Simulation summary

crystal, symmetry, functional, remark, highest-frequency Γ mode without LO–TO splitting [cm^-1]
ilmenite-type NiMnO3, -, PBEsol+U, without LO-TO splitting, 662
BaGaGeH, P3m1, r²SCAN, without LO-TO splitting, 1206
Ir6Sn5B2, P-62m, r²SCAN, without LO-TO splitting, 659
SrPbGeO4, P212121, r²SCAN, without LO-TO splitting, 790